Computed values

Mg-Ga-Al compound Mg2Ga2Al3 [No. 12], Ga-site In (InGa), substituted fraction x = 1/8 by HSE06 => ΔE_sub 0.55 eV
barium lanthanum telluride BaLa2Te4 [No. 63], Te-site Bi (BiTe) (next to 2 Ba and 2 La), substituted fraction x = 1/16 by MS0 (remark: doubtful: it includes the strain energy of another functional's geometry) => ΔE_sub 2.68 eV
Ga2Al2P3Sb [Pm], B substituting for Ga (next to 3 P and 1 Sb), 1 in 8 by r²SCAN => ΔE_sub 1.41 eV
Hf-Cu compound HfCu2 [No. 139], Hf-site Mn (MnHf), substituted fraction x = 1/9 by PBEsol => ΔE_sub 1.04 eV
4H-SnS2 [P63mc], Te substituting for S (site 2 of 2), 1 in 16 by r2SCAN+D3(BJ)-ATM => ΔE_sub 1.00 eV
cadmium zinc sulfide Cd2Zn3S5 [No. 5], Zn-site In (InZn) (site 2 of 2), substituted fraction x = 1/9 by HSE06 (remark: doubtful: it includes the strain energy of another functional's geometry) => ΔE_sub 1.94 eV
As2B5P2Sb [No. 44], B-site Hg (HgB) (next to 2 As and 2 Sb), substituted fraction x = 1/25 by r2SCAN+D3(BJ) => ΔE_sub 3.65 eV
Rh2O3(II)-type alumina, Al-site Pb (PbAl), substituted fraction x = 1/16 by AM05 (remark: doubtful: it includes the strain energy of another functional's geometry) => ΔE_sub 7.94 eV
Rb2CuBr3 [Pnma], S substituting for Br (site 1 of 3), 1 in 24 by PET-OMat-S+D3(BJ) (machine-learned potential) => ΔE_sub 1.91 eV
AlCl3, Pb substituting for Al in a sheet, 1 in 8 by r2SCAN+rVV10 => ΔE_sub 3.86 eV
hafnium zirconium tantalum selenide HfZrTaSe6 [No. 156], Se-site Te (TeSe) (site 2 of 6), substituted fraction x = 1/24 by OFR2 (remark: doubtful: it includes the strain energy of another functional's geometry) => ΔE_sub 0.94 eV
InGa6P7 [P1], Ge substituting for Ga (site 2 of 3), 1 in 12 by PBEsol (remark: doubtful) => ΔE_sub 1.56 eV
yttrium chromium oxide YCr2O6 [No. 162], Cr-site Ti (TiCr), substituted fraction x = 1/6 by PBEsol => ΔE_sub -3.23 eV
zirconium cobalt boride ZrCo3B2 [No. 166], Zr-site Ta (TaZr) (site 1 of 2), substituted fraction x = 1/6 by HSE06 => ΔE_sub 0.51 eV
A15 Ta3Au [Pm-3n], V substituting for Ta, 1 in 24 by PBEsol => ΔE_sub 0.04 eV
francium chromium nitride FrCrN2 [No. 227], Cr-site Mo (MoCr), substituted fraction x = 1/8 by r2SCAN+rVV10 => ΔE_sub -0.28 eV
MnFe2Si [Fm-3m], Re substituting for Mn, 1 in 8 by BEEF-vdW (remark: doubtful: it includes the strain energy of another functional's geometry) => ΔE_sub 1.07 eV
In2Ga6Se7S, Te substituting for Se (site 1 of 7) in a sheet, 1 in 14 by PBEsol => ΔE_sub 0.56 eV
Sr-Ag-In compound SrAg6In4 [No. 143], In-site Ge (GeIn) (11-fold site), substituted fraction x = 1/12 by r²SCAN => ΔE_sub 0.50 eV
zirconium nickel silicide ZrNiSi [No. 129], Ni-site Pt (PtNi), substituted fraction x = 1/8 by PBEsol => ΔE_sub -0.34 eV
Co-Au-Sn compound CoAuSn6 [No. 148], Co-site Fe (FeCo), substituted fraction x = 1/4 by r2SCAN+rVV10 => ΔE_sub 0.72 eV
Cr3C2 [Cmcm], Fe substituting for Cr (site 2 of 2), 1 in 18 by PBEsol => ΔE_sub 0.67 eV
C15 Co2Ti, Ti-site Cd (CdTi), substituted fraction x = 1/8 by HSE06 => ΔE_sub 1.51 eV
AsCd4ISe2 [No. 121], Se-site Te (TeSe), substituted fraction x = 1/8 by r²SCAN => ΔE_sub 0.38 eV